Simulation summary

| Formula | Space group | Functional | Computed smallest valence-to-conduction band gap at the same k-point [eV] |
|---|---|---|---|
| PdTeO3 | P21/m, #11 | rev-vdW-DF2 | 0.872 |